Computed values

Formula & Symmetry & Case & Theory & Remark & Result & measured \\
\hline
alpha-cristobalite SiO2 & P43212 & - & LDA & - & calculated band-gap energy 5.32 eV & SiO2 (phase not stated): band gap = 9.0 eV (indirect) \\
magnesium zinc sulfide (Mg₂ZnS₃) & P3̄m1 & (112̄0) surface plane, t_film = 5.4 Å & PBEsol & - & E_surf 1.04 J m-2 & - \\
titanium niobium carbide (TiNbC₂) & R3̄m & neutral C monovacancy, 28-atom supercell, referenced to the pure elements & PBEsol & - & defect formation enthalpy ΔHf 0.32 eV & - \\
NaBiZrTiO₆ & Cm & - & revPBE & doubtful: it includes the strain energy of another functional's geometry & E_form -2.35 eV/atom & - \\
lithium scandium sulfide (LiScS₂) & P6̄m2 & (112̄0) surface plane, t_film = 17.4 Å & HSE03 & - & calculated lowest direct band-gap energy E_dir 2.046 eV & - \\
HfGe2 & Cmcm & (001) surface, 3.8 Å film & PBEsol & - & mean nearest-neighbour (NN) spacing 2.621 Å; film thickness (nucleus to nucleus) 2.320 Å; shortest nearest-neighbor distance 2.535 Å & - \\
Zr-Co-Bi compound ZrCoBi & F4̄3m & (110) surface plane, t_film = 8.7 Å & PBEsol & - & E_surf 1.66 J m-2 & - \\
Nb2Si3C5 & Cm & neutral C vacancy (site 2 of 3), 30-atom cell & r²SCAN & - & electronic density of states near the Fermi level (within about 0.4 eV) 0.380 states/eV per atom & - \\
LiAlPI(112̄0) surface & R3m & t_film = 6.3 Å & r²SCAN+D3(BJ) & doubtful: the cells may differ in a second way, such as a distortion that only some of them made, so their differences needn't come from the stated change & VBM depth below vacuum 5.03 eV & - \\
C40 vanadium disilicide & P6₄22 & - & LDA & - & electronic density of states near the Fermi level (within about 0.2 eV) 0.595 states/eV per atom & - \\
MoTaS₂Se₂ & P3m1 & neutral S on the Ta site, 24-atom host supercell & WC & - & electronic density of states near the Fermi level (within about 0.4 eV) 0.156 states/eV per atom & - \\
Ga5NP3As & Imm2 & - & PET-OMat-S (machine-learned potential) & - & atomic volume 19.3 Å³/atom & - \\
B₂NP(112̄0) surface & R3m & t_film = 5.8 Å & LDA & - & conduction band minimum below the vacuum level 4.49 eV & - \\
lutetium scandium iron oxide (LuScFe₄O₈) & C2/m & - & HSE06 & not the ground state & largest local magnetic moment (spin contribution) 3.712 μ_B & - \\
magnesium zinc oxide (MgZnO₂) & Cm & (010) surface plane, t_film = 4.9 Å & PBE & - & conduction band minimum below the vacuum level 3.42 eV & - \\
B19 TiPt(100) surface & - & t_film = 6.9 Å & PBE & - & E_surf 1.82 J m-2 & - \\